Simulation summary

Crystal  Symmetry  System  Functional  Remark  γ_surf [J/m^2]
L10 NiPd(110) surface  #123  t_film = 5.8 Å  PET-OMat-S (machine-learned potential)  -  1.78
rock-salt SrO(001) surface  -  t_film = 15.4 Å  rigid-ion Morse (force field)  -  0.59
NiCu5(010) surface  #12  t_film = 15.1 Å  PBE  doubtful: it includes the strain energy of another functional's geometry  1.60
CuInSSe(010) surface  #9  t_film = 8.1 Å  revPBE+D3(BJ)  doubtful: it includes the strain energy of another functional's geometry  0.73
YTaC2(11-20) surface  #166  t_film = 9.7 Å  PBE  doubtful: it includes the strain energy of another functional's geometry  2.38
AgGaSeTe(11-20) surface  #156  t_film = 7.7 Å  PET-OMAD-S (machine-learned potential)  doubtful: the cells may differ in a second way, such as a distortion that only some of them made, so their differences needn't come from the stated change  -0.20
CaCdS2O8(010) surface  #38  t_film = 6.9 Å  SevenNet-l3i5 (machine-learned potential)  -  0.18
Cu2ZrP2(0001) surface  #164  t_film = 12.2 Å  LDA (VWN)  doubtful: it includes the strain energy of another functional's geometry  0.88
ordered In0.4Ga0.6As(11-20) surface  #160  t_film = 4.1 Å  r²SCAN+D3(BJ)  doubtful: it includes the strain energy of another functional's geometry  0.60
ordered Sn0.75Ge0.25(001) surface  #15  t_film = 6.0 Å  MACE-MPA-0 (machine-learned potential)  -  0.38
MnCoAlSi(110) surface  #216  t_film = 5.9 Å  PBE  doubtful: it includes the strain energy of another functional's geometry  1.98
GeSi2N4(010) surface  #11  t_film = 6.0 Å  PET-MAD-S 1.6 (machine-learned potential)  -  2.64
YCu2(100) surface  #74  t_film = 8.5 Å  MACE-MPA-0 (machine-learned potential)  -  1.15
WTiC2(11-20) surface  #166  t_film = 4.6 Å  PET-OMat-S (machine-learned potential)  -  2.82
In2AlP2Sb  Imm2  (100) surface, 4.2 Å film  PBEsol  -  0.52
Ga2NP(11-20) surface  #156  t_film = 7.1 Å  PET-OMAD-S (machine-learned potential)  -  0.46